- Rh₃Mn₂Ge (space group P-3m1): DFT-PBEsol elastic constant C13 134.5 GPa, elastic constant C33 379.9 GPa, elastic constant C44 84.96 GPa, largest spin moment on one atom 3.606 μB, magnetocrystalline anisotropy (positive for an easy axis) 0.023 meV/atom, magnetocrystalline anisotropy per volume (positive for an easy axis) 0.279 MJ/m³
- MnCoP (space group P-62m): DFT-r2SCAN elastic constant C13 98.90 GPa, elastic constant C33 282.2 GPa, elastic constant C44 115.3 GPa, largest spin moment on one atom 3.245 μB, Poisson's ratio (Hill average) 0.234, longitudinal speed of sound in a polycrystal 6.699 km/s
- Rh₂V (space group I4/mmm): DFT-HSE06 elastic constant C13 192.5 GPa, elastic constant C33 408.9 GPa, elastic constant C44 124.7 GPa, Poisson's ratio (Hill average) 0.337, longitudinal speed of sound in a polycrystal 6.056 km/s, transverse speed of sound in a polycrystal 3.000 km/s
- Cu₂Ni₃Ag (space group P-3m1), at the lattice parameters of CoNi₃Cu₂: DFT-PBEsol elastic constant C13 183.7 GPa, elastic constant C33 469.2 GPa, elastic constant C44 74.33 GPa, largest spin moment on one atom 0.169 μB, Poisson's ratio (Hill average) 0.350, longitudinal speed of sound in a polycrystal 6.197 km/s
- BiPbPO₆ (space group P312): DFT (LDA) elastic constant C13 68.62 GPa, elastic constant C33 113.6 GPa, elastic constant C44 44.93 GPa, Poisson's ratio (Hill average) 0.336, longitudinal speed of sound in a polycrystal 4.780 km/s, transverse speed of sound in a polycrystal 2.377 km/s
- Cs₂SiCl₅Br (space group I4mm): DFT-r2SCAN elastic constant C13 8.70 GPa, elastic constant C33 17.36 GPa, elastic constant C44 7.79 GPa, Poisson's ratio (Hill average) 0.272, longitudinal speed of sound in a polycrystal 2.526 km/s, transverse speed of sound in a polycrystal 1.413 km/s
- Ni₄Co₄Mn (space group I4/mmm): DFT-r2SCAN elastic constant C13 168.8 GPa, elastic constant C33 277.7 GPa, elastic constant C44 137.9 GPa, largest spin moment on one atom 3.559 μB, Poisson's ratio (Hill average) 0.302, longitudinal speed of sound in a polycrystal 6.021 km/s
- Al₃Ga₂InP₆ (space group R3): DFT-PBEsol elastic constant C13 40.86 GPa, elastic constant C33 168.9 GPa, elastic constant C44 35.82 GPa, Poisson's ratio (Hill average) 0.273, Vickers hardness (empirical estimate) 6.661 GPa, longitudinal speed of sound in a polycrystal 6.424 km/s
- CdCa₂O₃ (space group P-3m1), at the lattice parameters of Ca₂MgO₃: DFT-r2SCAN elastic constant C13 144.6 GPa, elastic constant C33 281.1 GPa, elastic constant C44 94.93 GPa, Poisson's ratio (Hill average) 0.310, longitudinal speed of sound in a polycrystal 7.532 km/s, transverse speed of sound in a polycrystal 3.955 km/s
- Sr4CdS5 (space group I4/mmm): DFT-r2SCAN elastic constant C13 24.05 GPa, elastic constant C33 120.3 GPa, elastic constant C44 26.43 GPa, Poisson's ratio (Hill average) 0.243, longitudinal speed of sound in a polycrystal 5.035 km/s, transverse speed of sound in a polycrystal 2.932 km/s
- Y2InGaC2O2 (space group P3m1): DFT-PBEsol elastic constant C13 91.38 GPa, elastic constant C33 235.4 GPa, elastic constant C44 65.48 GPa, Poisson's ratio (Hill average) 0.269, longitudinal speed of sound in a polycrystal 6.449 km/s, transverse speed of sound in a polycrystal 3.627 km/s
- Li2MgGeTe4 (space group I-4): DFT-PBEsol elastic constant C13 23.89 GPa, elastic constant C33 33.72 GPa, elastic constant C44 12.80 GPa, Poisson's ratio (Hill average) 0.351, longitudinal speed of sound in a polycrystal 3.016 km/s, transverse speed of sound in a polycrystal 1.443 km/s
- L1₁-ordered CuPt: DFT-PBEsol elastic constant C13 144.5 GPa, elastic constant C33 362.3 GPa, elastic constant C44 62.15 GPa, Poisson's ratio (Hill average) 0.328, longitudinal speed of sound in a polycrystal 4.676 km/s, transverse speed of sound in a polycrystal 2.367 km/s
- Ni₃Pt₄Os (space group I4/mmm): DFT-PBEsol elastic constant C13 213.5 GPa, elastic constant C33 365.5 GPa, elastic constant C44 144.2 GPa, largest spin moment on one atom 0.495 μB, Poisson's ratio (Hill average) 0.312, longitudinal speed of sound in a polycrystal 4.906 km/s
- AlCu₂Ca (space group R-3m): DFT-HSE06 elastic constant C13 16.99 GPa, elastic constant C33 77.54 GPa, elastic constant C44 17.56 GPa, Poisson's ratio (Hill average) 0.255, longitudinal speed of sound in a polycrystal 4.915 km/s, transverse speed of sound in a polycrystal 2.820 km/s
- Mn2Co4AlSi (space group R-3m): DFT-r2SCAN elastic constant C13 102.6 GPa, elastic constant C33 453.3 GPa, elastic constant C44 111.3 GPa, largest spin moment on one atom 3.006 μB, Poisson's ratio (Hill average) 0.256, longitudinal speed of sound in a polycrystal 7.200 km/s
- SnLa₂BaO₆ (space group R-3): DFT-PBEsol elastic constant C13 37.23 GPa, elastic constant C33 125.7 GPa, elastic constant C44 30.91 GPa, Poisson's ratio (Hill average) 0.307, longitudinal speed of sound in a polycrystal 4.766 km/s, transverse speed of sound in a polycrystal 2.515 km/s
- GaMgCr₄ (space group P4/nmm): DFT-PBEsol (remark: not the ground state; doubtful) elastic constant C13 84.48 GPa, elastic constant C33 199.5 GPa, elastic constant C44 76.91 GPa, largest spin moment on one atom 1.256 μB, Poisson's ratio (Hill average) 0.245, longitudinal speed of sound in a polycrystal 6.327 km/s
- Al₄InP₄As (space group I-4): DFT-r2SCAN elastic constant C13 62.40 GPa, elastic constant C33 125.9 GPa, elastic constant C44 61.20 GPa, Poisson's ratio (Hill average) 0.263, Vickers hardness (empirical estimate) 7.088 GPa, longitudinal speed of sound in a polycrystal 6.754 km/s
- Cu₆Ni₂Co₃Rh (space group I4/mmm): DFT-PBEsol elastic constant C13 172.7 GPa, elastic constant C33 238.6 GPa, elastic constant C44 116.9 GPa, largest spin moment on one atom 1.700 μB, Poisson's ratio (Hill average) 0.346, longitudinal speed of sound in a polycrystal 5.492 km/s
- Al₂Fe₉Ge (space group P-3m1): DFT-PBEsol elastic constant C13 100.1 GPa, elastic constant C33 376.7 GPa, elastic constant C44 62.83 GPa, largest spin moment on one atom 2.300 μB, Poisson's ratio (Hill average) 0.336, longitudinal speed of sound in a polycrystal 6.195 km/s
- NiRhCo₄ (space group P-6m2): DFT (LDA) elastic constant C13 151.5 GPa, elastic constant C33 479.5 GPa, elastic constant C44 108.4 GPa, largest spin moment on one atom 1.615 μB, magnetocrystalline anisotropy (positive for an easy axis) 0.040 meV/atom, magnetocrystalline anisotropy per volume (positive for an easy axis) 0.601 MJ/m³
- AlCuAg₂ (space group P4/mmm), at the lattice parameters of Ni₂CuAl: DFT-HSE06 elastic constant C13 428.5 GPa, elastic constant C33 428.5 GPa, elastic constant C44 214.7 GPa, Poisson's ratio (Hill average) 0.416, longitudinal speed of sound in a polycrystal 6.882 km/s, transverse speed of sound in a polycrystal 2.605 km/s
- TiAg (space group P4/mmm): DFT-PBEsol elastic constant C13 104.6 GPa, elastic constant C33 194.3 GPa, elastic constant C44 76.78 GPa, Poisson's ratio (Hill average) 0.357, longitudinal speed of sound in a polycrystal 4.783 km/s, transverse speed of sound in a polycrystal 2.257 km/s
- ZnIr₂Cr (space group P4/mmm): SOGGA elastic constant C13 205.8 GPa, elastic constant C33 360.0 GPa, elastic constant C44 155.1 GPa, Poisson's ratio (Hill average) 0.283, longitudinal speed of sound in a polycrystal 5.411 km/s, transverse speed of sound in a polycrystal 2.976 km/s
- Co₂RuMgC (space group P4/mmm): DFT-r2SCAN elastic constant C13 46.59 GPa, elastic constant C33 414.6 GPa, elastic constant C44 59.16 GPa, largest spin moment on one atom 1.210 μB, orbital moment of the most magnetic element 0.040 μB, Poisson's ratio (Hill average) 0.305
- Ti₄CaBa₃O₁₀ (space group I4/mmm): DFT-PBEsol elastic constant C13 72.93 GPa, elastic constant C33 161.3 GPa, elastic constant C44 63.49 GPa, largest spin moment on one atom 0.073 μB, Poisson's ratio (Hill average) 0.287, longitudinal speed of sound in a polycrystal 6.402 km/s
- AuLuO₂ (space group R-3m): DFT-PBEsol elastic constant C13 110.0 GPa, elastic constant C33 324.1 GPa, elastic constant C44 10.34 GPa, Poisson's ratio (Hill average) 0.390
- SnNa₂MgS₄ (space group I-4), at the lattice parameters of MgNa₂SnSe₄: DFT-HSE06 (remark: doubtful: it relaxed to a cell whose proportions differ from the given one's by over 8%) elastic constant C13 12.60 GPa, elastic constant C33 19.39 GPa, elastic constant C44 17.67 GPa, Poisson's ratio (Hill average) 0.209, longitudinal speed of sound in a polycrystal 3.819 km/s, transverse speed of sound in a polycrystal 2.315 km/s
- SnRb₂Se₂O₈ (space group R-3m): DFT-r2SCAN elastic constant C13 25.91 GPa, elastic constant C33 79.32 GPa, elastic constant C44 20.69 GPa, Poisson's ratio (Hill average) 0.291, longitudinal speed of sound in a polycrystal 3.971 km/s, transverse speed of sound in a polycrystal 2.155 km/s
- Ba₅Se₄Te (space group I4/m): DFT-r2SCAN elastic constant C13 13.52 GPa, elastic constant C33 84.93 GPa, elastic constant C44 15.26 GPa, Poisson's ratio (Hill average) 0.257, longitudinal speed of sound in a polycrystal 3.665 km/s, transverse speed of sound in a polycrystal 2.097 km/s
- Cu₂MgSiS₄ (space group I-42m): DFT-PBEsol elastic constant C13 69.33 GPa, elastic constant C33 101.4 GPa, elastic constant C44 40.68 GPa, Poisson's ratio (Hill average) 0.341, longitudinal speed of sound in a polycrystal 5.957 km/s, transverse speed of sound in a polycrystal 2.929 km/s